Computed values

DFT-r2SCAN predicts that In5AlN3P3 (P3m1, No. 156) has an electronic density of states near the Fermi level (within about 0.4 eV) of 0.053 states/eV per atom. rVV10 predicts that Nb8Te3Se (I4mm, No. 107) has an electronic density of states near the Fermi level (within about 0.4 eV) of 0.676 states/eV per atom, a VRH shear modulus G of 31.16 GPa, a Young's modulus (Voigt–Reuss–Hill average) of 80.78 GPa, a maximum phonon frequency at Γ (simulation cell) of 241.7 cm-1, a mixing enthalpy with respect to P4/nmm Nb2Se and P4/nmm Nb2Te of 0.781 meV/atom and a Poisson's ratio (Voigt–Reuss–Hill average) of 0.296. DFT-HSE06 predicts that Mg2PdPtH8 (C2/m, No. 12) has an electronic density of states near the Fermi level (within about 0.4 eV) of 0.029 states/eV per atom. DFT-PBEsol gives Y2ZrN3 (C2/m, No. 12) an electronic density of states near the Fermi level (within about 0.4 eV) of 0.192 states/eV per atom and a maximum phonon frequency at Γ (simulation cell) of 564.1 cm-1. DFT-PBEsol gives Hf3Nb5Ru4 (I4/mmm, No. 139) (uniaxially strained by +2% along [001], zero transverse strain) an electronic density of states near the Fermi level (within about 0.4 eV) of 0.826 states/eV per atom, a strain energy of 4.915 meV/atom and a uniaxial normal stress (compression negative) of 4.483 GPa. rVV10 predicts that Hf4ZrS9Te (P3m1, No. 156) (uniaxial strain ε = +1.5% along [11-20]) has an electronic density of states near the Fermi level (within about 0.4 eV) of 0.212 states/eV per atom, a strain energy of 1.757 meV/atom and a uniaxial normal stress (compression negative) of 1.631 GPa. DFT-PBEsol predicts that Y3Hg2In (P4/mmm, No. 123) has an electronic density of states near the Fermi level (within about 0.4 eV) of 0.831 states/eV per atom and a maximum phonon frequency at Γ (simulation cell) of 172.5 cm-1. DFT-PBEsol predicts that NbMo2Al9 (Fmmm) has an electronic density of states near the Fermi level (within about 0.4 eV) of 0.404 states/eV per atom and a maximum phonon frequency at Γ (simulation cell) of 403.0 cm-1. DFT (LDA) gives CaAg3Au2 (Imm2) an electronic density of states near the Fermi level (within about 0.4 eV) of 0.377 states/eV per atom. AM05 predicts that RhInO4 (P21/c, No. 14) has an electronic density of states near the Fermi level (within about 0.4 eV) of 0.656 states/eV per atom. r2SCAN+SOC gives Pt4Al3GaGe4 (P-43m, No. 215) (remark: doubtful) an electronic density of states near the Fermi level (within about 0.4 eV) of 0.275 states/eV per atom. DFT-PBEsol predicts that AlB2-type MnB2 (uniaxial strain ε = +0.75% along [1-100]) has an electronic density of states near the Fermi level (within about 0.4 eV) of 0.269 states/eV per atom, a maximum phonon frequency at Γ (simulation cell) of 896.7 cm-1, a maximum local spin moment of 2.137 μ_B, a strain energy of 0.672 meV/atom and a uniaxial normal stress (compression negative) of 4.001 GPa. In experiments on unstrained MnB2 (P6/mmm), the ordered moment is 2.6 μB (for Mn, 77 K). DFT (LDA) predicts that V4Fe3Co3Al2 (I4/mmm) has an electronic density of states near the Fermi level (within about 0.4 eV) of 1.161 states/eV per atom, a spin polarisation of the electronic states near the Fermi level of 15.96 % and a maximum local spin moment of 1.155 μ_B. optB86b-vdW gives PdCuZn2 (Pmmn, No. 59) an electronic density of states near the Fermi level (within about 0.4 eV) of 0.314 states/eV per atom. r2SCAN-L gives WHf3Se8 (P-6m2, No. 187) an electronic density of states near the Fermi level (within about 0.4 eV) of 0.228 states/eV per atom. AM05 gives YTiN2 (C2/m) an electronic density of states near the Fermi level (within about 0.4 eV) of 0.337 states/eV per atom.